Relaxed structures from a DFT study of interstitial Ni at the Ga core of the Lomer edge dislocation in GaP (F-43m)

They can include metastable forms and reference structures, such as a clean host or a free molecule. Learned potentials proposed many of the starting structures, and made any amorphous part.

The defect in the dipole's cell (Ga280NiP280, charge +2), relaxed in r2SCAN:
561
Lattice="19.1433 -19.3605 -1.9294 19.1434 19.3605 1.9258 0 0 15.4207" pbc="T T T"
Ga 19.15 -17.3 -0.001
P 17.352 -15.863 -0.002
P 21.158 -15.911 -0.002
Ga 19.65 -11.768 -0.001
Ga 23.483 -11.795 0.002
Ga 15.906 -11.67 -0.001
Ga 12.145 -11.508 -0.001
P 21.585 -10.383 -0.001
P 25.473 -10.437 0.007
P 10.205 -10.254 -0.001
P 14.075 -10.259 -0.001
P 17.814 -10.332 -0.001
Ga 8.271 -6.443 -0.001
Ga 12.136 -6.442 -0.001
Ga 15.886 -6.316 -0.002
Ga 19.609 -6.231 -0.002
Ga 23.458 -6.21 -0.001
Ga 27.382 -6.128 -0.001
Ga 31.319 -6.129 -0.002
P 10.204 -5.205 -0.001
P 6.456 -5.023 -0.001
P 13.955 -5.026 -0.002
P 17.67 -4.848 -0.002
P 21.477 -4.83 -0.002
P 25.361 -4.773 -0.002
P 33.341 -4.773 -0.003
P 29.351 -4.659 -0.002
Ga 8.416 -1.401 -0.001
Ga 12.003 -1.423 -0.003
Ga 15.307 -0.864 -0.001
Ga 5.208 -0.811 0
Ga 1.427 -0.721 0
Ga 19.009 -0.727 -0.002
Ga 22.859 -0.675 -0.002
Ga 35.852 -0.672 -0.003
Ga 26.794 -0.578 -0.002
Ga 31.913 -0.577 -0.003
P 10.081 2.982 1.793
P 18.774 -18.645 1.927
Ga 17.577 -14.505 1.926
Ga 21.387 -14.546 1.927
P 23.397 -13.196 1.926
P 19.535 -13.134 1.926
P 15.832 -12.991 1.927
Ga 10.205 -8.97 1.927
Ga 14.073 -8.974 1.928
Ga 17.827 -8.996 1.927
Ga 21.601 -8.998 1.928
Ga 25.48 -9.016 1.933
Ga 29.35 -9.033 1.926
P 8.268 -7.71 1.933
P 12.142 -7.71 1.932
P 15.946 -7.623 1.927
P 19.692 -7.592 1.928
P 23.528 -7.609 1.93
P 27.417 -7.565 1.927
Ga 10.199 -3.946 1.911
Ga 6.529 -3.736 1.937
Ga 13.876 -3.74 1.936
Ga 17.507 -3.51 1.936
Ga 21.307 -3.46 1.928
Ga 25.235 -3.377 1.927
Ga 33.47 -3.376 1.926
Ga 29.353 -3.228 1.926
P 4.893 -2.132 1.94
P 19.304 -2.07 1.93
P 23.158 -2.035 1.927
P 35.546 -2.034 1.925
P 27.159 -1.929 1.926
P 31.545 -1.929 1.925
Ga 7.812 1.882 1.939
Ga 3.852 2.025 1.934
Ga 16.586 2.023 1.94
Ga 20.417 2.06 1.927
Ga 24.188 2.118 1.926
Ga 34.518 2.119 1.924
Ga 27.704 2.576 1.925
Ga 31 2.576 1.925
P 5.942 3.347 1.922
P 14.504 3.355 1.933
P 18.412 3.453 1.927
P 22.21 3.498 1.926
P 25.764 3.775 1.925
P 32.94 3.775 1.925
P 29.352 4.123 1.925
Ga 12.141 7.423 1.922
Ga 8.244 7.452 1.942
Ga 16.064 7.561 1.926
Ga 19.903 7.593 1.926
Ga 23.648 7.691 1.926
Ga 27.41 7.853 1.925
P 10.201 8.885 1.929
P 14.063 8.903 1.926
P 17.964 8.973 1.926
P 21.739 9.028 1.926
P 25.479 9.101 1.925
Ga 23.669 13.048 1.925
Ga 16.099 13.148 1.927
Ga 19.951 13.134 1.926
P 18.079 14.531 1.926
P 21.888 14.518 1.926
P 8.464 -2.462 2.002
P 11.939 -2.468 2.006
P 15.529 -2.151 1.955
Ga 12.737 1.808 1.95
Ga 10.217 4.419 3.817
P 8.25 5.956 3.838
P 12.168 5.953 3.837
Ga 19.16 -17.299 3.854
P 17.359 -15.865 3.853
P 21.175 -15.914 3.853
Ga 19.654 -11.768 3.854
Ga 23.492 -11.802 3.854
Ga 15.908 -11.67 3.855
Ga 12.145 -11.507 3.855
P 25.495 -10.464 3.85
P 21.592 -10.388 3.854
P 10.206 -10.253 3.856
P 14.076 -10.26 3.856
P 17.817 -10.332 3.854
Ga 8.287 -6.423 3.859
Ga 12.12 -6.422 3.857
Ga 15.882 -6.314 3.855
Ga 19.609 -6.23 3.858
Ga 23.458 -6.21 3.857
Ga 27.384 -6.13 3.855
Ga 31.32 -6.131 3.854
P 10.203 -5.166 3.865
P 6.455 -5.026 3.867
P 13.955 -5.027 3.866
P 17.67 -4.85 3.864
P 21.477 -4.829 3.857
P 25.361 -4.773 3.855
P 33.341 -4.774 3.853
P 29.352 -4.66 3.854
Ga 8.988 -1.128 3.901
Ga 11.405 -1.135 3.902
Ga 5.295 -0.78 3.865
Ga 15.126 -0.787 3.872
Ga 1.448 -0.714 3.857
Ga 18.971 -0.717 3.857
Ga 22.846 -0.672 3.854
Ga 35.858 -0.671 3.852
Ga 26.79 -0.577 3.853
Ga 31.914 -0.576 3.852
P 7.394 0.536 3.851
P 13.018 0.513 3.876
P 3.498 0.673 3.856
P 16.92 0.669 3.858
P 20.786 0.714 3.854
P 24.666 0.787 3.854
P 34.038 0.787 3.852
P 28.232 1.296 3.852
P 30.471 1.296 3.852
Ga 6.142 4.726 3.854
Ga 14.279 4.731 3.865
Ga 18.174 4.816 3.857
Ga 21.982 4.855 3.854
Ga 25.661 5.094 3.853
Ga 33.04 5.094 3.853
Ga 29.351 5.368 3.853
P 16.163 6.167 3.856
P 20.024 6.228 3.855
P 23.725 6.37 3.854
P 27.419 6.575 3.853
P 31.282 6.575 3.853
Ga 14.069 10.334 3.855
Ga 17.954 10.361 3.854
Ga 21.728 10.365 3.853
Ga 25.481 10.386 3.855
P 16.022 11.744 3.855
P 23.609 11.738 3.854
P 12.138 11.794 3.855
P 19.862 11.769 3.854
Ga 18.255 15.903 3.855
Ga 22.063 15.865 3.859
P 20.256 17.294 3.856
P 18.778 -18.645 5.781
Ga 17.58 -14.506 5.781
Ga 21.391 -14.548 5.781
P 23.402 -13.2 5.78
P 19.538 -13.135 5.781
P 15.834 -12.992 5.782
Ga 10.205 -8.965 5.783
Ga 14.069 -8.968 5.782
Ga 17.826 -8.995 5.781
Ga 21.604 -9.001 5.781
Ga 25.491 -9.034 5.781
P 8.271 -7.703 5.787
P 12.14 -7.702 5.785
P 15.945 -7.622 5.783
P 19.695 -7.594 5.783
P 23.537 -7.618 5.781
P 27.42 -7.571 5.781
Ga 10.203 -3.87 5.786
Ga 6.563 -3.703 5.787
Ga 13.845 -3.704 5.786
Ga 17.484 -3.486 5.784
Ga 21.299 -3.454 5.782
Ga 25.233 -3.374 5.781
Ga 33.471 -3.375 5.78
Ga 29.353 -3.226 5.78
P 8.446 -2.42 5.786
P 11.963 -2.421 5.786
P 4.903 -2.123 5.785
P 15.511 -2.13 5.788
P 19.296 -2.065 5.783
P 23.153 -2.033 5.781
P 35.549 -2.033 5.78
P 27.157 -1.928 5.781
P 31.546 -1.928 5.78
Ga 7.846 1.846 5.788
Ga 12.556 1.856 5.795
Ga 3.873 2.021 5.785
Ga 16.542 2.021 5.785
Ga 20.399 2.061 5.782
Ga 24.18 2.119 5.781
Ga 34.522 2.119 5.779
Ga 27.702 2.576 5.78
Ga 31 2.576 5.78
P 10.208 2.976 5.771
P 5.981 3.338 5.781
P 14.433 3.335 5.783
P 18.383 3.445 5.782
P 22.199 3.495 5.781
P 25.76 3.774 5.78
P 32.942 3.774 5.78
P 29.351 4.123 5.78
Ga 8.272 7.405 5.776
Ga 12.14 7.406 5.776
Ga 16.067 7.561 5.783
Ga 19.904 7.594 5.782
Ga 23.648 7.691 5.782
Ga 27.411 7.854 5.781
P 10.207 8.873 5.778
P 14.061 8.895 5.779
P 17.966 8.974 5.783
P 21.74 9.029 5.782
P 25.48 9.101 5.783
Ga 23.672 13.049 5.782
Ga 16.098 13.147 5.783
Ga 19.951 13.135 5.783
P 18.079 14.53 5.783
P 21.888 14.517 5.786
Ga 19.16 -17.299 7.708
P 17.359 -15.865 7.708
P 21.175 -15.915 7.708
Ga 19.654 -11.768 7.707
Ga 23.492 -11.803 7.707
Ga 15.907 -11.669 7.708
Ga 12.145 -11.507 7.709
P 25.495 -10.464 7.711
P 21.593 -10.389 7.707
P 10.206 -10.253 7.709
P 14.075 -10.258 7.708
P 17.817 -10.333 7.708
Ga 8.29 -6.409 7.71
Ga 12.118 -6.409 7.709
Ga 15.875 -6.305 7.708
Ga 19.603 -6.224 7.707
Ga 23.457 -6.209 7.704
Ga 27.383 -6.129 7.706
Ga 31.32 -6.13 7.706
P 10.204 -5.154 7.709
P 6.457 -5.015 7.71
P 13.953 -5.017 7.708
P 17.664 -4.843 7.707
P 21.475 -4.828 7.706
P 25.36 -4.773 7.706
P 33.341 -4.774 7.707
P 29.351 -4.659 7.707
Ga 8.992 -1.169 7.71
Ga 11.414 -1.169 7.709
Ga 5.307 -0.781 7.71
Ga 15.103 -0.78 7.708
Ga 1.454 -0.712 7.71
Ga 18.961 -0.713 7.708
Ga 22.842 -0.671 7.708
Ga 35.861 -0.67 7.707
Ga 26.788 -0.576 7.708
Ga 31.915 -0.576 7.707
P 7.414 0.521 7.71
P 12.996 0.52 7.707
P 3.507 0.672 7.71
P 16.907 0.67 7.708
P 20.78 0.715 7.708
P 24.663 0.787 7.708
P 34.039 0.787 7.707
P 28.231 1.296 7.708
P 30.471 1.296 7.707
Ga 10.207 4.456 7.71
Ga 6.147 4.721 7.71
Ga 14.267 4.723 7.709
Ga 18.167 4.814 7.709
Ga 21.978 4.854 7.709
Ga 25.66 5.094 7.708
Ga 33.041 5.094 7.707
Ga 29.35 5.367 7.708
P 8.247 5.964 7.71
P 12.166 5.963 7.709
P 16.156 6.161 7.709
P 20.02 6.225 7.709
P 23.723 6.368 7.709
P 27.418 6.574 7.708
P 31.282 6.574 7.707
Ga 10.208 10.318 7.71
Ga 14.066 10.327 7.709
Ga 17.956 10.363 7.709
Ga 21.731 10.368 7.709
Ga 25.485 10.393 7.709
P 16.02 11.741 7.71
P 23.61 11.74 7.711
P 12.138 11.79 7.71
P 19.864 11.77 7.71
Ga 18.259 15.906 7.709
Ga 22.075 15.878 7.71
P 20.261 17.297 7.71
P 18.773 -18.645 9.635
Ga 17.577 -14.506 9.635
Ga 21.386 -14.546 9.634
P 23.397 -13.197 9.635
P 19.535 -13.134 9.635
P 15.832 -12.991 9.635
Ga 10.205 -8.965 9.635
Ga 14.068 -8.968 9.634
Ga 17.824 -8.995 9.635
Ga 21.601 -8.998 9.632
Ga 25.48 -9.016 9.628
Ga 29.35 -9.033 9.634
P 8.27 -7.703 9.632
P 12.139 -7.702 9.632
P 15.944 -7.622 9.633
P 19.692 -7.593 9.632
P 23.528 -7.609 9.631
P 27.417 -7.565 9.633
Ga 10.203 -3.87 9.632
Ga 6.563 -3.702 9.633
Ga 13.846 -3.705 9.631
Ga 17.485 -3.487 9.631
Ga 21.3 -3.456 9.633
Ga 25.232 -3.375 9.634
Ga 33.471 -3.376 9.634
Ga 29.352 -3.227 9.634
P 8.447 -2.419 9.634
P 11.963 -2.422 9.631
P 4.903 -2.123 9.636
P 15.512 -2.131 9.627
P 19.298 -2.066 9.633
P 23.154 -2.034 9.634
P 35.548 -2.033 9.634
P 27.157 -1.929 9.635
P 31.546 -1.929 9.634
Ga 7.846 1.846 9.633
Ga 12.557 1.856 9.621
Ga 3.873 2.02 9.636
Ga 16.542 2.021 9.632
Ga 20.399 2.061 9.635
Ga 24.181 2.119 9.636
Ga 34.522 2.119 9.634
Ga 27.702 2.575 9.635
Ga 31.001 2.576 9.635
P 10.208 2.976 9.648
P 5.981 3.337 9.639
P 14.434 3.334 9.634
P 18.384 3.445 9.636
P 22.199 3.495 9.636
P 25.76 3.774 9.635
P 32.942 3.774 9.635
P 29.351 4.122 9.635
Ga 8.272 7.405 9.645
Ga 12.141 7.405 9.643
Ga 16.067 7.561 9.634
Ga 19.904 7.594 9.635
Ga 23.649 7.692 9.635
Ga 27.411 7.854 9.635
P 10.207 8.873 9.641
P 14.061 8.894 9.64
P 17.966 8.974 9.635
P 21.74 9.029 9.635
P 25.481 9.102 9.635
Ga 16.1 13.148 9.636
Ga 19.955 13.139 9.636
Ga 23.68 13.057 9.636
P 18.081 14.531 9.636
P 21.892 14.522 9.636
Ga 8.988 -1.126 11.518
Ga 11.406 -1.135 11.516
Ga 15.13 -0.79 11.542
P 13.024 0.509 11.536
Ga 19.149 -17.3 11.562
P 17.352 -15.864 11.563
P 21.157 -15.911 11.563
Ga 19.65 -11.767 11.562
Ga 23.483 -11.796 11.559
Ga 15.906 -11.67 11.562
Ga 12.144 -11.507 11.563
P 21.585 -10.383 11.561
P 25.474 -10.438 11.554
P 10.205 -10.252 11.562
P 14.074 -10.259 11.561
P 17.814 -10.331 11.563
Ga 8.287 -6.423 11.56
Ga 12.12 -6.422 11.56
Ga 15.883 -6.314 11.562
Ga 19.608 -6.23 11.559
Ga 23.458 -6.21 11.561
Ga 27.382 -6.128 11.561
Ga 31.319 -6.129 11.562
P 10.203 -5.166 11.553
P 6.455 -5.026 11.553
P 13.955 -5.028 11.551
P 17.67 -4.85 11.553
P 21.477 -4.83 11.561
P 25.36 -4.772 11.561
P 33.341 -4.773 11.562
P 29.351 -4.659 11.562
Ga 5.296 -0.78 11.556
Ga 1.448 -0.714 11.563
Ga 18.973 -0.718 11.559
Ga 22.847 -0.673 11.562
Ga 35.858 -0.671 11.561
Ga 26.79 -0.577 11.562
Ga 31.914 -0.577 11.562
P 7.394 0.537 11.57
P 3.497 0.673 11.564
P 16.922 0.668 11.558
P 20.787 0.714 11.562
P 24.667 0.786 11.563
P 34.037 0.787 11.561
P 28.232 1.296 11.563
P 30.471 1.296 11.562
Ga 10.216 4.417 11.605
Ga 6.141 4.726 11.566
Ga 14.28 4.731 11.552
Ga 18.174 4.816 11.56
Ga 21.982 4.855 11.562
Ga 25.661 5.094 11.562
Ga 33.04 5.094 11.562
Ga 29.351 5.367 11.562
P 8.251 5.956 11.582
P 12.168 5.952 11.582
P 16.164 6.167 11.561
P 20.024 6.228 11.562
P 23.725 6.37 11.562
P 27.419 6.574 11.562
P 31.282 6.574 11.562
Ga 14.069 10.334 11.563
Ga 17.954 10.362 11.563
Ga 21.73 10.367 11.563
Ga 25.485 10.393 11.561
P 16.023 11.744 11.564
P 23.61 11.74 11.561
P 12.138 11.794 11.563
P 19.863 11.769 11.562
Ga 18.259 15.906 11.563
Ga 22.075 15.878 11.562
P 20.261 17.297 11.562
P 8.465 -2.462 13.417
P 11.94 -2.469 13.41
P 18.763 -18.644 13.491
Ga 17.572 -14.505 13.491
Ga 21.374 -14.544 13.491
P 23.376 -13.185 13.491
P 19.526 -13.131 13.491
P 15.828 -12.99 13.491
Ga 10.205 -8.97 13.492
Ga 14.073 -8.974 13.489
Ga 17.826 -8.997 13.491
Ga 21.601 -8.998 13.49
Ga 25.482 -9.017 13.49
Ga 29.347 -9.031 13.49
P 8.268 -7.71 13.487
P 12.142 -7.71 13.486
P 15.945 -7.623 13.49
P 19.692 -7.592 13.49
P 23.529 -7.61 13.49
P 27.416 -7.563 13.49
Ga 10.2 -3.946 13.507
Ga 6.529 -3.736 13.482
Ga 13.877 -3.741 13.481
Ga 17.507 -3.51 13.481
Ga 21.307 -3.46 13.489
Ga 25.235 -3.377 13.49
Ga 33.47 -3.376 13.49
Ga 29.353 -3.227 13.49
P 15.53 -2.15 13.463
P 4.894 -2.132 13.48
P 19.304 -2.07 13.487
P 23.158 -2.035 13.49
P 35.546 -2.034 13.489
P 27.159 -1.929 13.49
P 31.545 -1.929 13.49
Ga 12.756 1.798 13.463
Ga 7.81 1.885 13.482
Ga 3.85 2.025 13.487
Ga 16.59 2.022 13.476
Ga 20.419 2.059 13.489
Ga 24.188 2.118 13.491
Ga 34.518 2.119 13.489
Ga 27.704 2.575 13.49
Ga 31 2.575 13.49
P 5.938 3.348 13.497
P 14.511 3.356 13.484
P 18.414 3.453 13.49
P 22.211 3.498 13.491
P 25.764 3.775 13.49
P 32.94 3.775 13.49
P 29.352 4.123 13.49
Ga 8.244 7.45 13.478
Ga 12.141 7.423 13.496
Ga 16.064 7.561 13.491
Ga 19.903 7.593 13.491
Ga 23.648 7.691 13.489
Ga 27.41 7.854 13.49
P 10.201 8.885 13.491
P 14.063 8.903 13.492
P 17.965 8.973 13.492
P 21.739 9.029 13.49
P 25.479 9.101 13.488
Ga 23.672 13.048 13.49
Ga 16.099 13.148 13.491
Ga 19.951 13.134 13.489
P 18.08 14.531 13.49
P 21.889 14.517 13.486
P 10.072 2.985 13.628
P 13.155 0.518 15.42
P 7.327 0.57 15.42
P 3.464 0.684 15.421
P 16.979 0.693 15.419
P 20.808 0.717 15.419
P 24.674 0.787 15.419
P 34.034 0.787 15.417
P 28.233 1.296 15.418
P 30.472 1.297 15.418
Ni 11.329 1.992 15.402
Ga 10.086 4.578 15.42
Ga 6.112 4.741 15.42
Ga 14.255 4.725 15.419
Ga 18.169 4.816 15.419
Ga 21.98 4.855 15.419
Ga 25.66 5.094 15.418
Ga 33.038 5.094 15.417
Ga 29.349 5.368 15.418
P 12.142 5.972 15.42
P 8.168 6.054 15.421
P 16.149 6.163 15.419
P 20.021 6.228 15.419
P 23.724 6.37 15.418
P 27.418 6.575 15.418
P 31.28 6.575 15.417
Ga 14.069 10.336 15.419
Ga 17.954 10.362 15.419
Ga 21.728 10.365 15.419
Ga 25.481 10.386 15.416
P 16.023 11.745 15.419
P 23.609 11.738 15.418
P 12.138 11.795 15.42
P 19.863 11.769 15.418
Ga 18.255 15.903 15.418
Ga 22.063 15.865 15.414
P 20.257 17.294 15.416
